Within r²SCAN+rVV10, Y6NiCl10 in P-1 is found to have a magnetization M of 0.00 μB/atom.
RhSBr in Pmmn was studied in optB86b-vdW, where its magnetization M equals 0.00 μB/atom.
Within DFT-r2SCAN, BaIrGe2P in I4mm is found to have a magnetization M of 0.00 μB/atom.
Within r²SCAN+U, MnCO3 in P6_322 is found to have a magnetization M of 0.00 μB/atom.
Within DFT-r2SCAN, ThCoP in P63/mmc is found to have a magnetization M of 0.00 μB/atom.
Within DFT-r2SCAN, Li2PdCuH6 in Fm-3m is found to have a magnetization M of 0.00 μB/atom.
Within r²SCAN+rVV10, Zr2OsTe2 in P6_3/mmc is found to have a magnetization M of 0.00 μB/atom.
Within DFT-r2SCAN, Ti2Cu2Be15 in R-3m is found to have a magnetization M of 0.00 μB/atom.
Within DFT-HSE06, Eu2ON in P4/mmm is found to have a magnetization M of 3.25 μB/atom.
RbMgP in P4/nmm was studied in LAK, where its magnetization M equals 0.00 μB/atom.
Within DFT-r2SCAN, TaCoCuAl4 in P4/mmm is found to have a magnetization M of 0.00 μB/atom.
NaAlSi in P4/nmm was studied in r²SCANh, where its magnetization M equals 0.00 μB/atom.